With r²SCAN+rVV10, we obtain for the reaction Ge-S + H2O → Ge-OH + H-S of one molecule with one Ge-S bond in amorphous GeS2 (at one 2.15 Å bond picked for a low transition state, with the attacked Ge bonded to 3 S, and the leaving S to 2 Ge at an angle of 105° to the bond, in the product) (remark: a learned potential made the glass; the attacked bond doesn't fully break) an internuclear distance r between the attacked germanium and the leaving sulfur of 2.36 Å, a Ge(attacked)–O(molecule) distance of 1.76 Å, a separation between the incoming molecule's O and the transferred H of 2.64 Å and a leaving S–transferred H separation of 1.36 Å.